Calculated properties

VMo6 in R-3m, No. 166 was studied in r2SCAN+D3(BJ), where its density of states within about 0.4 eV of the Fermi level equals 0.515 states/eV per atom.

A neutral copper vacancy in CaCuF6 in R-3, No. 148 (cell size N_atoms = 32) was studied in r2SCAN+D3(BJ), where its density of states within about 0.4 eV of the Fermi level equals 0.202 states/eV per atom, its spin polarisation near the Fermi level equals -96.45 %, its net spin moment of the cell equals 1 μB and its largest spin moment on one atom equals 0.657 μB.

Within r²SCAN, C substituting for B in YFeCo3B in P6/mmm (1 in 6) is found to have a density of states within about 0.4 eV of the Fermi level of 0.696 states/eV per atom, a spin polarisation near the Fermi level of -46.40 %, a net spin moment of the cell of 31.35 μB and a largest spin moment on one atom of 2.947 μB.

A neutral oxygen vacancy (1-fold site) in SiBi3O7 in P63, No. 173 (cell size N_atoms = 44) was studied in HISS, where its density of states within about 0.4 eV of the Fermi level equals 0.262 states/eV per atom.

Within GGA-PBEsol, perovskite Ti3AlC is found to have a density of states within about 0.4 eV of the Fermi level of 0.666 states/eV per atom.

A tantalum dopant on a niobium site (site 1 of 2) in Nb4ZnAlC2 in P-6m2, No. 187 (sublattice concentration 1/16) was studied in r²SCAN, where its density of states within about 0.4 eV of the Fermi level equals 0.425 states/eV per atom.

An iron dopant on a copper site in ZrNiCuAl in F-43m, No. 216 (sublattice concentration 1/8) was studied in GGA-PBEsol, where its density of states within about 0.4 eV of the Fermi level equals 0.490 states/eV per atom and its spin polarisation near the Fermi level equals 1.42 %.

Within SCAN+rVV10, CoAl2 in P4/mmm, No. 123 is found to have a density of states within about 0.4 eV of the Fermi level of 0.412 states/eV per atom.

YPt2Al3 in P-3m1, No. 164 was studied in HISS (remark: doubtful), where its density of states within about 0.4 eV of the Fermi level equals 0.289 states/eV per atom.

Mg substituting for Cr (14-fold site) in Cr in Pm-3n (1 in 32) was studied in r2SCAN+rVV10, where its density of states within about 0.4 eV of the Fermi level equals 0.738 states/eV per atom.

Neutral rhodium on the phosphorus site (next to 3 Hf and 6 Rh) in HfRhP in P31m, No. 157 (cell size N_atoms = 27) was studied in v2-sregTM, where its density of states within about 0.4 eV of the Fermi level equals 0.560 states/eV per atom.

Within HSE, neutral rhodium on the magnesium site (next to 3 Rh) in Ba4Mg2RhCu in P-6m2, No. 187 (cell size N_atoms = 32) is found to have a density of states within about 0.4 eV of the Fermi level of 0.704 states/eV per atom.